Calculated properties

Compound	Theory	Remark	Result
gas-phase ligand exchange via proton transfer Co(CH2CHCH2)(CO)3 + CH3CH(CH3)OH → Co(CH3CH(CH3)O)(CO)3 + CH3CHCH2	transition-state theory with Eckart tunneling on ωB97M-V//ωB97X-D3(BJ)	this method missed its lab check on rates; needs a change of spin, so may be far slower; another path, which needs no crossing of spins, may set the rate	log_10 Pr (reaction probability per collision, triplet path, HPL, 100 °C) -17.6; log_10 Pr (reaction probability per collision, triplet path, HPL, 200 °C) -14.9; log_10 Pr (reaction probability per collision, triplet path, HPL, 300 °C) -13.1; log_10 Pr (reaction probability per collision, triplet path, HPL, 400 °C) -11.8
gas-phase ligand exchange via proton transfer PtCl2(CO)2 + CH3C(O)OH → Pt(CH3C(O)O)Cl(CO)2 + HCl	transition-state theory with Eckart tunneling on ωB97M-V//ωB97X-D3(BJ)	this method missed its lab check on rates	base-10 logarithm of the high-pressure-limit probability of reaction per collision at 100 °C -10.4; base-10 logarithm of the high-pressure-limit probability of reaction per collision at 200 °C -9.5; base-10 logarithm of the high-pressure-limit probability of reaction per collision at 300 °C -8.9; base-10 logarithm of the high-pressure-limit probability of reaction per collision at 400 °C -8.5
gas-phase ligand exchange Ti(CH3)2Cp2 + Si2H6 → TiH(CH3)Cp2 + CH3SiH2SiH3	transition-state theory with Eckart tunneling on ωB97M-V//ωB97X-D3(BJ)	not checked against measurements	base-10 logarithm of the high-pressure-limit probability of reaction per collision at 100 °C -24.7; base-10 logarithm of the high-pressure-limit probability of reaction per collision at 200 °C -20.9; base-10 logarithm of the high-pressure-limit probability of reaction per collision at 300 °C -18.3; base-10 logarithm of the high-pressure-limit probability of reaction per collision at 400 °C -16.6
gas-phase proton-transfer reaction WCl3F2 + HF → WCl2F3 + HCl	transition-state theory with Eckart tunneling on ωB97M-V//ωB97X-D3(BJ)	this method missed its lab check on rates; overstated, as the saddle lies below the reactants; strong spin-orbit coupling is left out	base-10 logarithm of the high-pressure-limit probability of reaction per collision at 100 °C -1.1; base-10 logarithm of the high-pressure-limit probability of reaction per collision at 200 °C -1.8; base-10 logarithm of the high-pressure-limit probability of reaction per collision at 300 °C -2.2; base-10 logarithm of the high-pressure-limit probability of reaction per collision at 400 °C -2.4